Compound & System & Theory & Remark & Ga 2p chemical shift in binding energy, referenced to the average of all Ga sites in the defect-free film [eV] \\
\hline
amorphous InGaZnO$_{4}$ cooled from the melt at 3 K/ps & Ga atom (with a share of the trapped electrons; neighbours O at 1.87, 1.89 and 1.93 Å; nearest metal In at 2.67 Å; 3.57 Å from the defect) at interstitial H (charge -1; as a hydroxyl; nearest metals Ga at 2.4 Å, In at 2.5 Å, Zn at 2.6 Å, In at 2.6 Å and Ga at 3.5 Å) & LAK ΔSCF on r2SCAN geometries & not checked against measurements; a learned potential made the glass; metals trap two of the electrons, and in HSE06 such forms are almost never as stable as charge +1; includes a lasting rearrangement of the glass; without the cell's charged background, about 0.2 eV higher per unit of positive charge & -0.30 \\